r²SCAN run on h-boron nitride (P63/mmc), Be_B-N_B associate, at the measured lattice, charge +1 (remark: such values missed their lab check) finished: initial-state N 1s binding-energy shift from the perfect crystal (one atom 4.0 Å from the defect's centre) = 0.30 eV
r²SCAN run on α-gallium nitride, Cd_Ga-Sc_Ga associate, charge -1 (remark: such values missed their lab check) finished: initial-state N 1s binding-energy shift from the perfect crystal (one atom 1.3 Å from the defect's centre) = -1.28 eV, initial-state N 1s binding-energy shift from the perfect crystal (one atom 2.2 Å from the defect's centre) = -0.83 eV, initial-state N 1s binding-energy shift from the perfect crystal (mean over 2 atoms 2.7 Å from the defect's centre) = -0.96 eV, initial-state N 1s binding-energy shift from the perfect crystal (mean over 2 atoms 3.2 Å from the defect's centre) = -0.79 eV, initial-state N 1s binding-energy shift from the perfect crystal (one atom 3.6 Å from the defect's centre) = -0.90 eV, initial-state N 1s binding-energy shift from the perfect crystal (one atom 4.5 Å from the defect's centre) = -0.12 eV